DFT results

SrBaNa₂H₆ (R3)
functional: r2SCAN meta-GGA
shear modulus: 15.5 GPa
elastic modulus (E): 37.1 GPa

Ni₂MoB (Pnma)
functional: r2SCAN meta-GGA
shear modulus: 109.3 GPa
elastic modulus (E): 291 GPa

Zn(NH3)CN2 (P212121)
functional: r2SCAN+rVV10
shear modulus: 10.5 GPa
elastic modulus (E): 27.5 GPa

RuZrSi₃ (I4mm)
functional: r2SCAN meta-GGA
shear modulus: 48 GPa
elastic modulus (E): 130 GPa

InAg₂ (Cmcm)
functional: r2SCAN meta-GGA
shear modulus: 25.1 GPa
elastic modulus (E): 68.4 GPa

Li3NbS4 (I-42m)
functional: r2SCAN meta-GGA
shear modulus: 12.5 GPa
elastic modulus (E): 33.1 GPa

BeMgF₄ (I4₁/a)
functional: r2SCAN meta-GGA
shear modulus: 41.5 GPa
elastic modulus (E): 109 GPa

Mo₆TbAs₂S₆ (R-3)
functional: r2SCAN meta-GGA
shear modulus: 37 GPa
elastic modulus (E): 97 GPa

NeCaF2 (Fm-3m)
functional: r2SCAN meta-GGA
shear modulus: 37.5 GPa
elastic modulus (E): 97.8 GPa

Ga₃Ni₂ (P-3m1)
functional: r2SCAN meta-GGA
shear modulus: 77 GPa
elastic modulus (E): 196 GPa

LiSi (I4₁/a)
functional: r2SCAN meta-GGA
shear modulus: 41 GPa
elastic modulus (E): 98 GPa

K2NiF5 (P4/mmm)
functional: r2SCAN+U
shear modulus: 16 GPa
elastic modulus (E): 41 GPa

Mn₂GdB₆ (Immm)
functional: r2SCAN meta-GGA
shear modulus: 179.5 GPa
elastic modulus (E): 416 GPa

PbZr(AsO4)2 (I-4)
functional: r2SCAN meta-GGA
shear modulus: 40 GPa
elastic modulus (E): 111 GPa

BeSrF₄ (I4₁/a)
functional: r2SCAN meta-GGA
shear modulus: 33.7 GPa
elastic modulus (E): 88.8 GPa

YZnAsO (P4/nmm)
functional: r2SCAN meta-GGA
shear modulus: 39 GPa
elastic modulus (E): 101 GPa